Task: estimate the r2SCAN on r2SCAN+rVV10 geometries result for an unsupported 8-cation-layer (011) slab cleaved from ferroelectric o-ZrO2 (Pca21) (polar axis c, with 2 × (OH⁻ added on the positive face and H⁺ added on the negative face) per 38 Å² cell) (remark: not checked against measurements; sensitive to the arrangement of H).
Answer: electron potential energy in vacuum outside the positive polar surface minus that outside the negative one 0.56 eV

Task: estimate the LDA on r2SCAN+rVV10 geometries result for an unsupported 8-cation-layer (101) slab cleaved from ferroelectric o-HfO2 (Pca21) (polar axis c, at -3% biaxial strain, with 1 × (OH⁻ added on the positive face and H⁺ added on the negative face) per 34 Å² cell) (remark: not checked against measurements; sensitive to the arrangement of H).
Answer: electron potential energy in vacuum outside the positive polar surface minus that outside the negative one 0.03 eV

Q: What does LDA on r2SCAN+rVV10 geometries give for an unsupported 8-cation-layer (101) slab cleaved from ferroelectric o-Hf0.5Zr0.5O2 (Pca21) (polar axis c, Hf and Zr in alternate planes, with 2 H2O taken up on each face per 37 Å² cell) (remark: not checked against measurements; it may have no barrier to the lower form; sensitive to the arrangement of H; only metastable)?
A: The electron potential energy in vacuum outside the positive polar surface minus that outside the negative one is -2.76 eV.